Computed values

orthorhombic SnAg3, uniaxial strain ε = -0.8% along [001] by DFT-PBE → density of states within about 0.2 eV of the Fermi level 0.282 states/eV per atom, energy relative to the unstrained cell 0.094 meV/atom, uniaxial stress, positive in tension -0.408 GPa
GaBAsSb (R3m, #160), at the lattice parameters of GaBPSb by r2SCAN+rVV10 → density of states within about 0.2 eV of the Fermi level 0.376 states/eV per atom
zirconium niobium nitride (ZrNbN2) (P-6m2, #187) by DFT (LDA) → density of states within about 0.2 eV of the Fermi level 0.389 states/eV per atom, mean Fermi velocity 4.192 10⁵ m/s
intermetallic AuPdPtSn (F-43m, #216), at the lattice parameters of AuCuPtSn by DFT (LDA) → density of states within about 0.2 eV of the Fermi level 0.405 states/eV per atom, mean Fermi velocity 9.235 10⁵ m/s
PtZrSb2Br2 (Pm, #6) by rVV10 → density of states within about 0.2 eV of the Fermi level 0.422 states/eV per atom
tin lead silicide (Sn2PbSi) (R3m, #160) by DFT-PBE → density of states within about 0.2 eV of the Fermi level 0.137 states/eV per atom
intermetallic Ru3Ga4 (C2/m, #12), -0.5% (100) biaxial strain by revPBE → density of states within about 0.2 eV of the Fermi level 0.746 states/eV per atom
SbGaNAs (P3m1, #156) by DFT-PBE → density of states within about 0.2 eV of the Fermi level 0.300 states/eV per atom
Pt2GeSi (P21/m), on the lattice of Ni2GeSi by DFT-PBEsol → density of states within about 0.2 eV of the Fermi level 0.200 states/eV per atom
intermetallic MgSnBi2 (R3m, #160) by r2SCAN+D3(BJ) (remark: doubtful) → density of states within about 0.2 eV of the Fermi level 0.137 states/eV per atom
Ti (Im-3m) by DFT-PBE → density of states within about 0.2 eV of the Fermi level 2.330 states/eV per atom, mean Fermi velocity 2.972 10⁵ m/s
VHf2S3Se3 (P3m1) by PBE+D3(BJ) (remark: doubtful) → density of states within about 0.2 eV of the Fermi level 0.217 states/eV per atom, spin polarisation near the Fermi level 67.28 %, largest spin moment on one atom 1.149 μB
ordered Ta0.25Nb0.75C (Pmmm, #47), uniaxial strain ε = +3% along [001] by DFT-PBEsol → density of states within about 0.2 eV of the Fermi level 0.341 states/eV per atom, energy relative to the unstrained cell 13.34 meV/atom, uniaxial stress, positive in tension 13.24 GPa
strontium gold gallium oxide (Sr2AuGaO4) (P4/mmm, #123), at the lattice parameters of Ca2AuGaO4 by DFT-PBE → density of states within about 0.2 eV of the Fermi level 0.145 states/eV per atom
intermetallic RhAuPb4 (I422, #97) by SCAN → density of states within about 0.2 eV of the Fermi level 0.495 states/eV per atom
RuSi (Pm-3m), on the lattice of CoSi by SCAN → density of states within about 0.2 eV of the Fermi level 0.108 states/eV per atom
zirconium molybdenum nitride (ZrMoN2) (P-3m1, #164) by SCAN → density of states within about 0.2 eV of the Fermi level 0.300 states/eV per atom
titanium palladium germanide (TiPdGe) (P-62m, #189), -1.5% (0001) biaxial strain by DFT-r2SCAN → density of states within about 0.2 eV of the Fermi level 0.489 states/eV per atom, energy relative to the unstrained cell 4.635 meV/atom, mean in-plane stress, positive in tension -3.172 GPa
intermetallic CoFe (Cmmm, #65) by DFT-PBEsol → density of states within about 0.2 eV of the Fermi level 0.884 states/eV per atom, spin polarisation near the Fermi level -62.43 %, largest spin moment on one atom 2.571 μB; vs measured: CoFe (Pm-3m): ordered moment = 2.8 μB (for Fe, ordered alloy, approximate, neutron diffraction and magnetization)
intermetallic AlAg (P4/mmm, #123) by DFT-r2SCAN → density of states within about 0.2 eV of the Fermi level 0.362 states/eV per atom
CdSiSe2 (P-6m2, #187) by r2SCAN+rVV10 (remark: doubtful) → density of states within about 0.2 eV of the Fermi level 0.061 states/eV per atom
C54 titanium digermanide, +5.4% shear, axes [010] and [001] by DFT-r2SCAN → density of states within about 0.2 eV of the Fermi level 0.330 states/eV per atom
ordered Nb0.5Ta0.5SeTe (P-6m2, #187) by DFT-r2SCAN → density of states within about 0.2 eV of the Fermi level 0.981 states/eV per atom
Co3PtGe2Si2 (Pm, #6), uniaxial strain ε = -2% along [001] by DFT-PBEsol → density of states within about 0.2 eV of the Fermi level 0.489 states/eV per atom, energy relative to the unstrained cell 3.134 meV/atom, uniaxial stress, positive in tension -3.473 GPa